First-principles data

[r2SCAN+rVV10 on r2SCAN geometries] Si(111), with one H on each top Si atom, then modified (added HF: 3.5 per nm²), recoil ejection of SiF3 from the surface, kick along the outward normal to the group SiF3 as a whole, which has 1 Si-Si bond to the surface and whose Si lies 0.93 Å below the highest atom, 1.15 nm² cell at 0 K (remark: the same calculation in r2SCAN missed its lab check on differences between elements' cohesive energies): unrelaxed binding energy of SiF3 (cost of removal as a neutral unit, all atoms fixed) = 3.36 eV
[RPBE on r2SCAN geometries] fluorinated α-Al2O3(0001), with 5.1 terminal F and 5.1 bridging F per nm², recoil ejection of AlF from the surface, kick along the outward normal to the group AlF as a whole, which has 2 Al-O and 1 Al-F bonds to the surface and whose Al lies 1.61 Å below the highest atom, 1.37 nm² cell at 0 K (remark: not checked against measurements): unrelaxed binding energy of AlF (cost of removal as a neutral unit, all atoms fixed) = 9.42 eV